DFT results

## rock-salt SnSe in Fm-3m, +2% biaxial strain in the (001) plane
PET-OMat-S (machine-learned potential) results
E(ε) − E(0): 8.113 meV per atom
avg. in-plane stress (+ = tension): 2.221 GPa

## CdZn2SSe2 in P3m1, at 1.5 GPa
HSE06@PBE results
theoretical energy gap: 2.31 eV

## low quartz (SiO2)
DFT (LDA) results
theoretical energy gap: 5.81 eV
observed: band gap 9.0 eV (quartz, approximate)

## Al2NP in R3m, (0001) plane strained biaxially by +3%
MACE-MPA-0 (machine-learned potential) results
lowest zone-center optical phonon frequency (negative if imaginary): 158.9 cm^-1